Formula	Space group	Case	Method	Remark	Result
amorphous Si3N4 surface with 4.3 NH2 nm⁻² and 4.3 NH nm⁻²	-	reaction N-[C2H6ClSi]* + MoCl5 → N-MoCl4* + [C2H6ClSi]Cl at a full inhibitor layer of dichlorodimethylsilane (bound by SiMe2Cl2 + H* → SiC2H6Cl* + HCl; 2.6 per nm²), less one molecule per cell,, 1.16 nm² cell, gas at 10 Pa	transition-state theory on r2SCAN+rVV10	not checked against measurements; a structure isn't fully relaxed; from a constrained structure, not a true saddle; its edge-sharing tetrahedra may be unusually reactive; one patch of a glass that a learned potential made; the final products' energy is unknown; the slab has a lower form; with estimated vibrations	log10 of the net rate per site in s⁻¹, ignoring competing reactions (250 °C) -33.4; log10 of the net rate per site in s⁻¹, ignoring competing reactions (400 °C) -26.4; log10 of the net rate per site in s⁻¹, ignoring competing reactions (550 °C) -22.0
2H-tungsten(IV) sulfide	P63/mmc, No. 194	interstitial Cr atom	HSE06	-	distance from the Cr atom to its nearest neighbour, S (charge +2) 2.43 Å; distance from the Cr atom to its nearest neighbour, S (charge +1) 2.48 Å
an isolated pair of neutral K and La atoms	-	lowest electronic state found, relative to the separate atoms	scalar-relativistic Hartree-Fock	not checked against measurements	interaction energy (0.25 Å apart) 10909.7 eV; interaction energy (0.3 Å apart) 7034.7 eV; interaction energy (0.35 Å apart) 4749.5 eV; interaction energy (0.4 Å apart) 3349.4 eV; interaction energy (0.45 Å apart) 2446.8 eV; interaction energy (0.5 Å apart) 1824.6 eV
amorphous Si2N2O surface terminated with 1.7 NH2, 3.4 OH and 3.4 NH groups per nm²	-	reaction Ru(tmm)(CO)3 → Ru(tmm)(CO)2* + CO (Ru(tmm)(CO)3 = tricarbonyl(trimethylenemethane)ruthenium) at a full inhibitor layer of (dimethylamino)trimethylsilane (bound by SiMe3(NMe2) + H* → SiC3H9* + C2H7N; 2.5 per nm²), less one molecule per cell,, 1.18 nm² cell, gas at 10 Pa	transition-state theory on r2SCAN+rVV10	not checked against measurements; its edge-sharing tetrahedra may be unusually reactive; one patch of a glass that a learned potential made; the slab has a lower form; with estimated vibrations	log10 of the rate constant of desorption of the gaseous product in s⁻¹ (250 °C) 10.9; log10 of the reaction probability per collision (250 °C) -17.0
the gas-phase dissociation SnCl2(NH3)⁻ (in loosely held pieces) → SnCl2⁻ + NH3	-	-	ωB97M-V//ωB97X-D3(BJ)	not checked against measurements	dissociation energy at 0 K 0.26 eV
amorphous SiO2 with 4.1 OH/nm²	-	(cyclopentadienyl)tris(dimethylamido)hafnium adsorbed on a full inhibitor layer of butyltrihydroxysilane (bound by Si(nBu)(OH)3 + H* → SiC4H11O2* + H2O; 2.8 per nm²), 1.45 nm² cell	r2SCAN+rVV10	one patch of a glass that a learned potential made; the slab has a lower form	shortest distance from the molecule's H to an inhibitor's O 2.36 Å; height of the precursor's Hf above the undisturbed layer's top heavy atom 0.5 Å; net Bader charge of the adsorbed molecule 0.03 e
ZrTi2O	Cmmm	r2SCAN structure, axes c < a < b	r2SCAN + Boltzmann transport with a constant mean free path	not checked against measurements	transverse orbital magnetoresistance Δρ/ρ (averaged over three axes, with field times mean free path at 100 T nm) 1.2 %; transverse orbital magnetoresistance Δρ/ρ (averaged over three axes, with field times mean free path at 1000 T nm) 32 %; longitudinal orbital magnetoresistance Δρ/ρ (averaged over three axes, with field times mean free path at 100 T nm) 0.51 %; longitudinal orbital magnetoresistance Δρ/ρ (averaged over three axes, with field times mean free path at 1000 T nm) 15 %
gas-phase dissociative ionization e⁻ + TaCl5(py) → TaCl5 + pyridine⁺ + 2 e⁻	-	py: pyridine	ωB97M-V//ωB97X-D3(BJ)	not checked against measurements	thermochemical threshold energy at 0 K 10.43 eV